Calculated properties

With r2SCAN+rVV10, we obtain for NaAgTiCl$_6$ (P312, trigonal) an electric field gradient V$_{zz}$ at Na of -0.029 ×10²¹ V/m², a Na-site field-gradient asymmetry parameter of 0.00, an abs(C$_Q$) for Na of 0.072 MHz, a highest ν$_{NQR}$(Na) of 0.036 MHz, an electric field gradient V$_{zz}$ at Ag of 2.54 ×10²¹ V/m² and an Ag-site field-gradient asymmetry parameter of 0.00.
With r2SCAN, we obtain for Hf$_3$N (R$\bar{3}$c, rhombohedral) an electric field gradient V$_{zz}$ at Hf of -20.5 ×10²¹ V/m², a Hf-site field-gradient asymmetry parameter of 0.17, an abs(C$_Q$) for Hf of 1668 MHz, a highest ν$_{NQR}$(Hf) of 357 MHz, an electric field gradient V$_{zz}$ at N of -0.27 ×10²¹ V/m² and a N-site field-gradient asymmetry parameter of 0.00.